{"compound": "Al2CuPd2Y3Mg(1 1 0) surface", "space_group": "Amm2, #38", "system": "7.5 Å slab", "method": "PBEsol", "work function [eV]": 3.34}
{"compound": "Sc2Co2Zn", "space_group": "Immm", "system": "(100) surface, 11.8 Å film", "method": "vdW-DF2", "work function [eV]": 3.47}